Computed values

| crystal | symmetry | system | method | remark | result |
|---|---|---|---|---|---|
| NaGe6As6 | C2/m | r2SCAN structure, axes b < c < a | PBEsol + Boltzmann transport with a constant mean free path | the same calculation in r2SCAN missed its lab check; so anisotropic that a polycrystal's value can lie far from the mean | 295 K Hall concentration (unsigned, from the mean Hall coefficient) 0.611 ×10²² cm⁻³; Hall mobility μ_H at 295 K per nanometer of mean free path 2.83 cm² V⁻¹ s⁻¹ |
| amorphous In-Ga-Zn oxide (In:Ga:Zn = 1:1:2) | - | Zn atom (bonded to 4 O; 2.26 Å from the defect) at interstitial H (charge -1; as a hydroxyl; nearest metals Zn at 2.3 Å, Zn at 2.4 Å, In at 2.5 Å, Ga at 2.6 Å and Ga at 2.8 Å) | LAK on r2SCAN geometries | such values missed their lab check; a learned potential made the glass; it may ionize in a larger cell; metals trap two of the electrons, and in HSE06 such forms are almost never as stable as charge +1 | QCC C_Q for Zn-67 -14.0 MHz |
| AlN | P63mc | interstitial H at the perfect basal screw dislocation, Burgers vector 1/3⟨11-20⟩, line along ⟨11-20⟩, core structure: shuffle set, in the middle of a six-membered ring, one defect per 12.4 Å of line | r²SCAN | - | d_NN(H) at the dislocation core, q = +1 1.02 Å; net atomic charge of H at the dislocation core from Löwdin population analysis, charge state +1 0.27 e; distance of the lowest-energy site from the dislocation core centre, charge state +1 1.7 Å; Voronoi excess volume, before segregation, of its most favourable core site at charge +1 1.8 % |
| TiH(NH)F* → TiHF* + NH* on N/Ti-terminated TiN(100) | - | - | optB88-vdW//rev-vdW-DF2 | this method puts whole depositions too far uphill | reaction energy relative to isolated adsorbed species, without coadsorbate interactions 2.07 eV |
| amorphous indium-gallium oxide (3:1 In:Ga) | - | In atom (neighbours O at 2.19, 2.21, 2.21, 2.22 and 2.23 Å; H at 1.78 Å; nearest metal In at 3.11 Å; 1.78 Å from the defect) at an O vacancy holding one H (charge -1; as H on metal; the missing O was bonded to 3 In and 1 Ga; nearest metals Ga at 1.3 Å, In at 1.7 Å, In at 2.6 Å, In at 2.6 Å and In at 3.7 Å) | r²SCAN | such values missed their lab check, which had only other elements; a learned potential made the glass; metals trap two of the electrons, and in HSE06 such forms are almost never as stable as charge +1 | ¹¹⁵In quadrupolar coupling constant C_Q -266 MHz; quadrupolar asymmetry parameter η_Q 0.34 |
| oxidation of the Si–H bond in the silicon cluster model Si(SiH₃)₃–H by HO₂⁻ in aqueous solution | - | 3 further explicit waters, etchant at 1 mol/L, multistep oxidation | ωB97M-V/C-PCM//B3LYP-D4 | this method missed its lab check; the change with temperature is unreliable; probably too high, as this functional overestimates saddles with a long O-O bond | log₁₀(k_TST/s⁻¹) per bond (80 °C, [etchant] = 1 M) -1.1 |
| Al(C₂H₅)Br* → AlBr* + C₂H₅* on Al/Sc-terminated Al₃Sc(111) | - | - | rev-vdW-DF2 | this method puts whole depositions too far uphill | reaction energy relative to isolated adsorbed species, without coadsorbate interactions 0.31 eV |
| CaHfO₃ in its perovskite form | - | (001) film at +2% biaxial strain, space group P21/m, pseudocubic axes a ≤ b | PBEsol on r2SCAN+rVV10 geometries | not checked against measurements | average a-axis dynamical effective charge of oxygen -2.68 e; average Z*_bb(O) -2.64 e; mean Z*_cc(O) -2.71 e |
| gaseous IrCl(NH2)⁻ | - | triplet, anion of: amidochloroiridium | ωB97X-D3(BJ) | - | Ir partial atomic charge (Hirshfeld) -0.24 e; Cl partial atomic charge (Hirshfeld) -0.47 e; sum of Hirshfeld atomic charges in the amido ligand -0.28 e; Ir Hirshfeld spin population 1.75; Cl Hirshfeld spin population 0.07; Hirshfeld spin population ρ_s(amido) 0.17 |
| H-doped β-Ga₂O₃ (C2/m, 1.11% of O sites substituted, 6.3×10²⁰ cm⁻³) | - | periodic array of neutral dopants, site beside 3 Ga (1 of them tetrahedral), at the undoped r2SCAN lattice, site symmetry m, no spin-orbit coupling | r²SCAN | the same calculation in HSE06 missed its lab check; another form is close in energy, and other methods may prefer it | optical effective mass along a of the undoped host in the rigid-band approximation at the same electron concentration 0.398 mₑ; b-axis optical mass m*_opt (undoped host, rigid bands, same electron concentration) 0.391 mₑ; conductivity effective mass normal to a and b for the undoped host with rigid bands filled to the same electron concentration 0.382 mₑ |
| platinum (Pt) | Fm3̄m | free-standing 0.58 nm diameter [111] nanowire, 12 atoms per repeat | PBEsol | not checked against measurements | formation energy per atom relative to the parent bulk crystal at 0 K 1.650 eV/atom; excess energy per unit nominal surface area at 0 K 2.56 J m⁻² |
| the reaction CH3OH* → CH3O* + H* on Ru(10-11) | - | - | harmonic transition-state theory on optB88-vdW//rev-vdW-DF2 | the same calculation in rev-vdW-DF2 missed its lab check on barriers | log10 of the forward rate coefficient in s⁻¹ at 200 °C 8.7; log10 of the forward rate coefficient in s⁻¹ at 300 °C 9.4; log10 of the forward rate coefficient in s⁻¹ at 400 °C 9.9; log10 of the reverse rate constant in s⁻¹ at 300 °C, per site at unit coverages 1.4; log10 of the reactive sticking coefficient at 300 °C -0.1 |
| gas-phase dissociation GaCl3(NHMe2)⁺ (in loosely held pieces) → GaCl2(NHMe2) + Cl⁺ | - | - | ωB97M-V//ωB97X-D3(BJ) | not checked against measurements | dissociation energy at 0 K 8.15 eV |
| gas-phase reaction RuCp2 + Si(NH2)4 → Ru(NHSi(NH2)3)Cp + CpH | - | second reactant: a molecular model of an amino group; surface modeled: silicon nitride | ωB97M-V//ωB97X-D3(BJ) | not checked against measurements; the new group bends back onto the metal, which a surface may not allow | ΔH_r(T = 298 K) 204.9 kJ mol⁻¹; Gibbs free energy of reaction at 100 °C and 1 bar 189.3 kJ mol⁻¹; Gibbs free energy of reaction at 200 °C and 1 bar 186.0 kJ mol⁻¹; Gibbs free energy of reaction at 300 °C and 1 bar 182.8 kJ mol⁻¹; Gibbs free energy of reaction at 400 °C and 1 bar 179.9 kJ mol⁻¹ |
| InGaZnO₄ in the amorphous phase | - | Ga atom (bonded to 4 O; 3.11 Å from the defect) at an O vacancy (charge +2; the missing O was bonded to 2 Ga and 1 Zn; nearest metals Ga at 2.3 Å, Zn at 2.4 Å, Ga at 2.4 Å, Ga at 3.1 Å and In at 3.5 Å) | r²SCAN | such values missed their lab check; a learned potential made the glass; the sign means little, as η is near 1 | ⁷¹Ga quadrupole coupling constant (C_Q) -15.2 MHz; quadrupolar asymmetry parameter η_Q 0.95 |
| hydrogen interstitial impurity at the (111) twin interface in MnP-type NiSi | - | one solute atom per 1.14 nm² | PBEsol | not checked against measurements | E_seg at the most stable site, relative to a bulk NiSi interstitial site (negative = bound) -0.79 eV |
| elementary step *NH₃ + *Cl → *NH₂ + *HCl on the Si-terminated (011) surface of IrSi (b < a < c setting) | - | - | harmonic transition-state theory on r2SCAN+rVV10//rev-vdW-DF2 | the same calculation in rev-vdW-DF2 missed its lab check on barriers | log₁₀(k_1/s⁻¹), forward step, per site with θ = 1 for each adsorbed reactant, T = 200 °C -1.5; log₁₀(k_1/s⁻¹), forward step, per site with θ = 1 for each adsorbed reactant, T = 300 °C 1.3; log₁₀(k_1/s⁻¹), forward step, per site with θ = 1 for each adsorbed reactant, T = 400 °C 3.2; log10 of the reverse rate constant in s⁻¹ at 300 °C, per site at unit coverages 12.5 |
| Cl adatom overlayer on W(110) | - | 1.14 nm² cell | RPBE//rev-vdW-DF2 | lies above a mixture of thinner and denser layers in rev-vdW-DF2 | average formation energy per adsorbate with respect to Cl₂ gas, 11.4 adsorbates/nm² -1.64 eV |
| pristine Mo(110) | - | reaction Mo(CO)6 → Mo(CO)5* + CO* at a full inhibitor layer of trimethoxy(propyl)silane (bound by Si(nPr)(OMe)3 → SiC5H13O2* + CH2O* + ½ H2; 2.0 per nm²), less one molecule per cell,, 1.54 nm² cell, gas at 10 Pa | transition-state theory on r2SCAN+rVV10 | not checked against measurements; from a constrained structure, not a true saddle; the inhibitors move aside, over an unknown barrier; with estimated vibrations | log10(net TOF / s⁻¹) at 150 °C, without competing reactions 4.2; log10(net TOF / s⁻¹) at 250 °C, without competing reactions 4.1; log10(net TOF / s⁻¹) at 350 °C, without competing reactions 4.1 |
| restructured a-SiO₂ terminated by free OH after adsorption of 5.5 HCl molecules per nm² | - | 1.45 nm² cell | r2SCAN+rVV10 | a rebuilt layer, which a real surface needn't reach; one patch of a glass that a learned potential made | mean QTAIM (Bader) atomic charge of added H bonded to 1 O 0.64 e; mean H-O bond length for added hydrogen bonded to 1 O 0.999 Å |
| non-crystalline SiBCN with 8 atom % H (represented by Si₂₈B₂₄N₅₄C₈H₁₀) | - | reaction B-N + H2 → B-H + H-N of one molecule with one B-N bond, at one 1.46 Å bond picked as typical, with the attacked B bonded to 2 N and 1 C, and the leaving N to 2 B and 1 Si at angles of 113° and 137° to the bond | r2SCAN+rVV10 | the glass is a bond-switching model; this glass's gap and easiest reactions may be those of defects | zero-point vibrational energy correction for the pre-reactive complex with respect to the separated molecule and glass 0.05 eV; ZPVE contribution to the reaction energy ΔE_r (w.r.t. the gas-phase reactant and guest-free glass) 0.30 eV |
| single Ru adatom on freestanding graphene with one C vacancy, lattice expanded 6% in both in-plane directions | - | where it lands, in a periodic sheet of 71 atoms | r2SCAN+rVV10 | - | Φ (atom side) 4.44 eV |
| CH₃CH₂CH₂CH₃ adspecies on the Si termination of CoSi₂(111) | - | - | detailed balance with unit sticking on rev-vdW-DF2 | this method missed its lab check on binding energies | log10(k_d/s⁻¹) for desorption at 200 °C 12.2; log10(k_d/s⁻¹) for desorption at 300 °C 12.7; log10(k_d/s⁻¹) for desorption at 400 °C 13.0 |
| clean Si(001)-(2×1) surface | - | band of the scissor of PH2 bonded to Si (one mode per cell) at the reacting site after the step PH3(g) → PH2* + H* (at the two atoms of one dimer (bare Si and bare Si)), 2.4 nm² cell | r2SCAN+rVV10 | not checked against measurements; this method's intensities are noisy on Si and Ge, and weak ones by twofold or more; the product may have lower forms | integrated IR absorption intensity per cell, polarised along the surface normal 0.9 km/mol |
| Si(GeH₃)(SiH₃)(OH)-H + CH3CO3H reaction in water (Si-H bond oxidation, SiGe cluster model) | - | 3 further explicit waters, etchant at 1 mol/L, an alternative to the lowest path found, multistep oxidation | ωB97M-V/SMD//B3LYP-D4 | this method missed its lab check | maximum Gibbs energy rise from the reactants or any minimum to a later transition state at 25 °C 104.2 kJ mol⁻¹ |
| amorphous Si₃N₄ surface with 4.3 NH₂ nm⁻² and 4.3 NH nm⁻² | - | reaction [C4H7O2]* + MoO2Cl2 → Cl* + [C4H7O2]MoO2Cl at a full inhibitor layer of butanoic acid (bound by nPrCOOH + NH2* → C4H7O2* + NH3; 4.3 per nm²), 1.16 nm² cell | HSE06-D3(BJ)//r2SCAN+rVV10 | not checked against measurements; a higher saddle may lie on the way; from a constrained structure, not a true saddle; its edge-sharing tetrahedra may be unusually reactive; one patch of a glass that a learned potential made; other bonds change too; the slab has a lower form; the true top may be higher | energy of the transition state with respect to the separated reactants 2.26 eV; barrier height measured from the adsorbed state 3.39 eV |
| gaseous CH3CF2 | - | name: 1,1-difluoroethyl radical | ωB97X-D3(BJ) | - | d(C-F) 1.338 Å; carbon–carbon distance 1.490 Å; C-H bond length (min.) 1.090 Å; r_max(C–H) 1.097 Å |
| gas-phase reaction SiH3Cl → SiH2Cl + H | - | - | a collision-limit estimate on ωB97M(2)//PBE0-D3(BJ) | not checked against measurements | upper-bound log10 k(p→∞) at 200 °C, with k in s⁻¹ -25.4; upper-bound log10 k(p→∞) at 300 °C, with k in s⁻¹ -18.0; upper-bound log10 k(p→∞) at 400 °C, with k in s⁻¹ -12.7 |
| atomic O adsorbed on GaAs(100)-(2×2), ending in As dimers with one H each | - | coverage 0.78 per nm² | HSE06-D3//r2SCAN+rVV10 | not checked against measurements; at best metastable, as a reacted form is lower in r2SCAN+rVV10; a bond of the surface opens | adsorption energy, negative when adsorption is favourable -4.49 eV; adsorption energy per half O₂ molecule consumed, free O₂ as reference -1.77 eV |
| ML GaTe (GaSe prototype) atop polar ML α-In₂Se₃ | - | 1×1 on 1×1 cells, the polar layer strained to fit, the polar layer's dipole towards GaSe-type GaTe, which lies on its fourfold side | optB86b-vdW | not checked against measurements | binding energy between the layers 19.35 meV Å⁻²; interlayer spacing d (between the facing atomic planes) 3.120 Å; electrostatic potential difference (top vacuum minus bottom vacuum) 1.289 V |
| ordered Hf₀.₅Zr₀.₅O₂ | Pc | V_O-V_O, polar orthorhombic phase, Hf and Zr in alternate (001) planes, charge +2, on the O site with 2 Hf at 2.04 to 2.13 Å and 1 Zr at 2.17 Å and the O site with 2 Hf at 2.12 to 2.24 Å and 2 Zr at 2.15 to 2.26 Å, atom: Zr with 6 O at 2.04 to 2.24 Å, 2.2 Å from the defect | PBEsol ΔSCF on r2SCAN geometries | such values missed their lab check, which had only other elements | Zr 3d BE shift vs. pristine crystal -0.79 eV |
| splitting of adsorbed CH₂N into adsorbed HCN and one hydrogen adatom on the silicon-terminated (101̄1) plane of hexagonal MoSi₂ | - | - | harmonic transition-state theory on RPBE//rev-vdW-DF2 | - | log10 of the forward rate coefficient in s⁻¹ at 200 °C 5.3; log10 of the forward rate coefficient in s⁻¹ at 300 °C 6.7; log10 of the forward rate coefficient in s⁻¹ at 400 °C 7.7; log10 of the reverse rate constant in s⁻¹ at 300 °C, per site at unit coverages 5.0 |